Formula & Symmetry & System & Functional & Remark & Result & expt. \\
\hline
titanium dioxide(101̄1) surface & P6₂22 & film thickness 7.8 Å & DFT (PBEsol) & - & ionization potential 7.91 eV & TiO2 (anatase, I41/amd): ionisation energy 7.3 eV (valence band maximum relative to vacuum) \\
ordered Mg₀.₇₅Zn₀.₂₅O(112̄0) surface & R3̄m & film thickness 6.0 Å & HSEsol & - & calculated E_gap 2.96 eV & - \\
Si2SnGeO8 & Cmm2 & neutral Si vacancy (site 2 of 2), 24-atom cell & DFT (r2SCAN) & - & mean outward NN displacement Δr around the defect 0.134 angstrom; largest atomic shift in the host crystal 0.224 angstrom & - \\
Ir4In5Ga3 & P-43m & Sn substituting for Ga, 1 in 6 & vdW-DF-C09 & doubtful: it includes the strain energy of another functional's geometry & substitutional energy 0.00 eV & - \\
Ga₂AlAs₃ (gallium aluminum arsenide) & Imm2 & (100) face, film thickness 10.1 Å & rev-vdW-DF2 & - & calculated E_gap 0.74 eV & - \\
niobium monocarbide & F4̄3m & - & DFT (PBE) & doubtful: it includes the strain energy of another functional's geometry & formation energy from the elements -0.04 eV/atom & NbC (Fm-3m): formation enthalpy -140.7 kJ/mol, or -0.7291 eV/atom (298 K) \\
δ-hafnium nitride & - & fluorine substitutional on nitrogen (F_N), on 1 of 16 sublattice sites & DFT (r2SCAN) & - & density of electronic states g(E) within roughly 0.4 eV on either side of the Fermi level 0.295 states/eV per atom & - \\
Zr₂SSe₂Te & P3m1 & tantalum substitutional on zirconium (Ta_Zr) (6-fold site), on 1 of 8 sublattice sites & HSEsol & doubtful & net spin magnetic moment per cell 0.499 Bohr magnetons; largest atomic spin magnetic moment 0.075 Bohr magnetons & - \\
Ti₄CN₃ & R3̄m & neutral titanium monovacancy (V_Ti) (next to 3 C and 3 N), 32-atom supercell, referenced to the pure elements & PET-OMat-S (machine-learned potential) & - & formation energy E_f 5.22 eV & - \\
2H-Si₀.₅Ge₀.₅ & - & - & hybrid DFT (HSE06) & - & calculated E_gap 0.99 eV & Si0.5Ge0.5 (alloy, amorphous): optical gap 1.43 eV (film, hydrogenated a-Si,Ge:H, about 50 at.% Ge, magnetron sputtered, Tauc plot) \\
zincblende tin carbide & F4̄3m & - & WC & doubtful: it includes the strain energy of another functional's geometry & formation energy from the elements 0.81 eV/atom & - \\
SnGeBi₄Te₈ & C2/m & - & rev-vdW-DF2 & - & formation energy from the elements -0.22 eV/atom & - \\
ordered GaSe₀.₅S₀.₅ & P3m1 & cadmium substitutional on gallium (Cd_Ga) (site 4 of 4), on 1 of 16 sublattice sites & PBE+D3(BJ) & - & substitutional energy 1.08 eV & - \\
ordered Mg₀.₅Zn₀.₅O & P3m1 & nitrogen substitutional on oxygen (N_O) (next to 1 Mg and 3 Zn), with 2.78% nitrogen & DFT (PBEsol) & - & net spin magnetic moment per cell 1 Bohr magnetons; largest atomic spin magnetic moment 0.440 Bohr magnetons & - \\
ordered W₀.₅Mo₀.₅S₂ & Pmma & niobium substitutional on molybdenum (Nb_Mo), on 1 of 4 sublattice sites & PBE+D3(BJ) & - & unit cell dimension a 11.95 angstrom; b-axis length 3.177 angstrom; unit-cell edge length c 5.505 angstrom; average bond length at the dopant site (6 nearest neighbors) 2.433 angstrom; volume change per atom 0.394 % & - \\
ordered Hg₀.₅Zn₀.₅S & Cm & neutral antisite mercury on the zinc sublattice (Hg_Zn) (site 1 of 3), 36 atoms/cell & HSE06+D3(BJ) & - & calculated largest gap near E_F 1.498 eV; calculated energy of the lowest unoccupied state relative to the highest occupied state 1.498 eV & - \\
ordered Cd₀.₅Zn₀.₅Sb₂(110) surface & F222 & film thickness 9.2 Å & PET-OMat-S (machine-learned potential) & - & E_surf 0.35 J m-2 & - \\
K4NaCl5 & Immm & (010) surface, 6.2 Å film & HSE06@PBE & - & calculated E_gap 6.13 eV & - \\
GaAlP2 & P3m1 & (11-20) surface, 7.7 Å film & rSCAN & - & ionization potential 6.02 eV & - \\
ordered InP₀.₆As₀.₄(100) surface & I4̄m2 & film thickness 6.3 Å & DFT (PBEsol) & - & CBM depth below vacuum 4.63 eV & - \\
cubic Laves phase YIr₂ & - & neutral iridium monovacancy (V_Ir), 24 atoms/cell & DFT (r2SCAN) & - & mean outward NN displacement Δr around the defect 0.012 angstrom; largest atomic shift in the host crystal 0.053 angstrom & - \\
spinel iron chromite & - & neutral iron monovacancy (V_Fe), 28-atom supercell, referenced to the pure elements & r²SCAN+rVV10 & doubtful: it includes the strain energy of another functional's geometry & formation energy E_f 0.45 eV & - \\
WSTe & P6̄m2 & neutral sulfur monovacancy (V_S), 24-atom supercell, referenced to the pure elements & DFT-LDA & doubtful: it includes the strain energy of another functional's geometry & formation energy E_f 4.14 eV & - \\
Al5P3Sb2 & I-4m2 & - & PET-OMat-S+D3(BJ) (machine-learned potential) & - & elastic stiffness c44 45.17 GPa; Poisson's ratio (Hill) 0.288; Vickers hardness H_V from an empirical formula 5.298 GPa; v_L (polycrystal) 5.948 km s⁻¹; v_t (polycrystal) 3.243 km s⁻¹; elastic Debye temperature θ_D 376.2 K & - \\